Calculated properties

adsorbed HBr on clean InP(110), coverage 0.68 per nm², reacted: split into Br (on In) and H (on P), 1 Br-H bond opened by HSE06-D3//r²SCAN+rVV10 (remark: the same calculation in r2SCAN+rVV10 missed its lab check; other products may be lower) → reactive adsorption energy from the gas (negative if exothermic) -1.66 eV
a 4-atom In cluster on monolayer MoS2, unreacted with the surface by rev-vdW-DF2 (remark: the same calculation in r2SCAN+rVV10 missed its lab check; a larger cell may hold a lower, longer shape) → energy of the heaped or upright form less the flat-lying form 0.68 eV
fragmentation of surface-bound Mo(NH)(CO)3 into surface-bound Mo(CO)3 and NH on the (001) face of beta-Mo2N terminated by molybdenum and nitrogen by r²SCAN+rVV10//rev-vdW-DF2 (remark: this method puts whole depositions too far uphill) → reaction energy (each species adsorbed separately) 0.14 eV
OH-terminated amorphous SiO2 (4.1 OH/nm²), reaction O-H* + (O)2SiH(NMe2)* → (O)3SiH* + HNMe2 (later ligand exchange; following O-H* + SiH(NMe2)3 → O-SiH(NMe2)2* + HNMe2 and then O-H* + O-SiH(NMe2)2* → (O)2SiH(NMe2)* + HNMe2; the grafted Si is bonded to two O of the surface), 1.45 nm² cell by ωB97M-V//r²SCAN+rVV10 (remark: r2SCAN+rVV10 missed its lab check on barriers; may be largely strain; one patch of a glass that a learned potential made) → activation barrier 0.68 eV, reverse barrier (from the adsorbed products) 0.50 eV, overall barrier (largest rise from any state to a later one, desorption included) 1.77 eV
(0001) face of ruthenium with 25% of its hcp hollows filled by oxygen in a 2×2 superstructure, O atom (in CH3O3S; bonded to S, and to Ru of the surface; one of 3 alike) of reacted MeSO3H (split into CH3O3S (on Ru) and H (on O)), coverage 0.99 per nm² by r²SCAN on r²SCAN+rVV10 geometries (remark: other products may be lower) → Bader charge of O (ground state) -1.29 e, Bader charge of O (with the core hole, counting its charge) -0.77 e, adsorbate's gain of Bader electrons with the core hole (which overstates the charge transfer) 0.38, range of the initial-state O 1s shifts over the like atoms (highest less lowest) 0.09 eV
SiH2Cl(ads) → SiH2(ads) + Cl(ads) on Si-terminated CoSi2(111) by harmonic transition-state theory on r²SCAN+rVV10//rev-vdW-DF2 (remark: the same calculation in rev-vdW-DF2 missed its lab check on barriers) → log10 of the forward rate constant in s⁻¹ (200 °C) 10.4, log10 of the forward rate constant in s⁻¹ (300 °C) 10.8, log10 of the forward rate constant in s⁻¹ (400 °C) 11.0, log10 of the backward rate constant in s⁻¹ (300 °C, per site at unit coverages) 9.2
pair of neutral H and Bi atoms in vacuum, lowest electronic state found by scalar-relativistic r²SCAN → highest occupied orbital energy (0.3 Å apart) -5.51 eV, highest occupied orbital energy (0.35 Å apart) -5.59 eV, highest occupied orbital energy (0.4 Å apart) -5.63 eV, highest occupied orbital energy (0.45 Å apart) -5.65 eV, highest occupied orbital energy (0.5 Å apart) -5.65 eV, highest occupied orbital energy (0.6 Å apart) -5.70 eV
F-Si(100) surface (2×1, 1 F on each dimer atom), etch step (*Si)SnF3 + HF(g) → *SiH + SnF4(g) (HF breaking the last Sn-Si back bond; once the site has reacted with 2 F2; Sn in place of the reacting Si atom), 1.18 nm² cell by r²SCAN+rVV10 (remark: may include the relief of strain in an etched pit) → length of the new Si-H bond in the product 1.48 Å
elementary step W(CH3)2* + * → W(CH3)* + CH3* on tetragonal WSi2(112) with Si termination by harmonic transition-state theory on optB88-vdW//rev-vdW-DF2 (remark: the same calculation in rev-vdW-DF2 missed its lab check on barriers; no saddle, as the path falls straight to the products) → log10 of the backward rate constant in s⁻¹ (300 °C, per site at unit coverages) 5.7
β-Ga2O3:Se (C2/m) with [Se] = 1.6×10²¹ cm⁻³ (2.78% of the O sites), periodic array of neutral dopants, site beside 3 Ga (1 of them tetrahedral), at the undoped r2SCAN lattice, no spin-orbit coupling by HSE06 on r²SCAN geometries (remark: not checked against measurements) → shift on doping of the lowest level into which the valence band edge splits -0.130 eV, spectral weight of the lowest level into which the valence band edge splits 49 %, shift on doping of the second-lowest level into which the valence band edge splits -0.074 eV, spectral weight of the second-lowest level into which the valence band edge splits 27 %, shift on doping of the third-lowest level into which the valence band edge splits 1.074 eV, spectral weight of the third-lowest level into which the valence band edge splits 12 %
amorphous WO3 slab with a surface OH density of 4.1 per nm², modeling the native oxide on tungsten, reaction O-H* + HfCp2Cl2 → O-Hf(C5H5)2Cl* + HCl (HfCp2Cl2 = dichlorobis(cyclopentadienyl)hafnium), 1.46 nm² cell, gas at 10 Pa by transition-state theory on ωB97M-V//r²SCAN+rVV10 (remark: r2SCAN+rVV10 missed its lab check on sticking probabilities; a lower path may exist; a structure isn't fully relaxed; one patch of a glass that a learned potential made) → Arrhenius activation energy of the reaction from the adsorbed state (250 °C) 0.66 eV, log10 of the rate constant of the reaction from the adsorbed state in s⁻¹ (250 °C) 5.4, log10 of the reverse rate constant in s⁻¹ (250 °C) 7.4, log10 of the reaction probability per collision (250 °C) -3.3
Ge4Se3S [P-1], C on Ge's site, an ordered alloy, on the 2i site with 3 Se neighbours at a mean 2.55 Å by DD-RSH-CAM (remark: a charge may not be stable) → highest stable charge 2 e